First-principles data

Rh(hfac) adsorbed on Rh(211), hfac: hexafluoroacetylacetonate by rev-vdW-DF2 => shortest Rh(adsorbate)–Rh(surface) bond length 2.54 angstrom, shortest O–Rh bond length between adsorbate and surface 2.18 angstrom, shortest C–Rh bond length between adsorbate and surface 2.10 angstrom, r_max(Rh–O), adsorbate-internal bonds 2.19 angstrom, r_max(O–C), adsorbate-internal bonds 1.36 angstrom, maximum C–C bond distance in the adsorbate 1.54 angstrom